Computed values

1. V3CrMo (No. 63): MS2 (remark: doubtful: it includes the strain energy of another functional's geometry) alloy formation enthalpy from the I4/mmm parent compounds V$_{3}$Cr$_{2}$ and V$_{3}$Mo$_{2}$ 31.72 meV/atom